Compound	System	Functional	Mean distance to the nearest neighbour [Å]	Distance between the film's outermost nuclei [Å]	Shortest distance between two atoms [Å]
cubic germanium telluride	(100) surface plane, film 6.0 angstroms in thickness	PBEsol	2.700	3.063	2.700